DFT (r2SCAN) gives an O atom (neighbours Zn at 1.92 Å (which has 4 O), In at 2.06 Å (5 O), In at 2.18 Å (6 O); 2.48 Å from the defect) at interstitial H (charge 0; as H on metal; nearest metals Zn at 1.7 Å, Zn at 1.8 Å, In at 2.4 Å, Zn at 2.5 Å and In at 3.2 Å) in am-InGaZnO4 (remark: a learned potential made the glass; this form is never the stable one in HSE06) a net s spin on the atom (in its PAW sphere) of 0.003 electrons and a net p spin on the atom (in its PAW sphere) of 0.097 electrons.